Computed values

| Formula | Space group | System | Theory | Remark | Result |
|---|---|---|---|---|---|
| YNiZn4 | P-6m2 | Ga substituting for Zn (Ga_Zn) (8-fold site), doped with 12.5% gallium | BEEF-vdW | - | DOS within ~0.4 eV of E_F 0.490 states/eV per atom |
| Ta2W2MoN5 | P-6m2 | - | MS-PBEl | doubtful: the cell's symmetry or starting geometry may have kept it from a lower structure | DOS within ~0.4 eV of E_F 0.372 states/eV per atom |
| delta-MoN | P63mc | K substituting for Mo (site 2 of 2), 1 in 16 | r2SCAN | doubtful: the cells may differ in a second way, such as a distortion that only some of them made, so their differences needn't come from the stated change | DOS within ~0.4 eV of E_F 0.360 states/eV per atom |
| YZn2Al2 | I4/mmm | - | GAM | - | DOS within ~0.4 eV of E_F 0.251 states/eV per atom; Voigt–Reuss–Hill shear modulus 55.71 GPa; modulus of elasticity (Hill average) 138.5 GPa; C11 127.6 GPa; C12 68.30 GPa; C13 70.19 GPa |
| Pt7ZnSi2 | I4/mmm | Ni substituting for Pt (11-fold site), 1 in 21 | PBEsol | doubtful: it relaxed to a cell whose proportions differ from the given one's by over 8% | DOS within ~0.4 eV of E_F 0.432 states/eV per atom |
| Sc2S | P4/nmm | - | PBEsol | - | DOS within ~0.4 eV of E_F 0.806 states/eV per atom |
| LaNiRuGe2 | I-4m2 | - | vdW-DF2 | - | DOS within ~0.4 eV of E_F 0.676 states/eV per atom |
| Zr2Hf4SeS | Amm2 | - | r2SCAN | - | DOS within ~0.4 eV of E_F 0.564 states/eV per atom; Voigt–Reuss–Hill shear modulus 60.73 GPa; modulus of elasticity (Hill average) 157.3 GPa; energy of mixing ΔE_mix (reference states: ZrHf2S and ZrHf2Se, both in space group Cmcm) 2.910 meV atom⁻¹; Poisson's ratio (Hill) 0.295; isotropic aggregate V_P 4.427 km s⁻¹ |
| TaNbWMo | F-43m | neutral Ta vacancy (V_Ta), 32-atom simulation cell | TPSS | - | DOS within ~0.4 eV of E_F 0.769 states/eV per atom |
| Pd9Au2Zn | P4/mmm | Cu substituting for Pd (Cu_Pd) (site 1 of 4), 1 out of 18 | optB88-vdW | - | DOS within ~0.4 eV of E_F 1.002 states/eV per atom |
| La2AuSb4 | P-4m2 | neutral Au vacancy (V_Au), 28-atom simulation cell | HSEsol | - | DOS within ~0.4 eV of E_F 0.343 states/eV per atom |
| Co2HfSi2 | I4/mmm | In substituting for Hf (In_Hf), 1 out of 5 | HSE06 | - | DOS within ~0.4 eV of E_F 0.279 states/eV per atom |
| Hf2ZrTiN4 | R-3m | W substituting for Hf (W_Hf), 1 out of 8 | HSE06 | - | DOS within ~0.4 eV of E_F 0.269 states/eV per atom |
| Ba2TaAs3 | Cmcm | neutral Cu at an interstitial site (Cu_i), 24-atom simulation cell | N12-SX | - | DOS within ~0.4 eV of E_F 0.179 states/eV per atom |
| MoP | P3m1 | As substituting for Mo (As_Mo), 1 out of 18 | PBEsol | - | DOS within ~0.4 eV of E_F 0.407 states/eV per atom |
| RhPtNiAl3 | P4mm | neutral Al-on-Pt antisite, 24-atom cell | OFR2 | - | DOS within ~0.4 eV of E_F 0.357 states/eV per atom |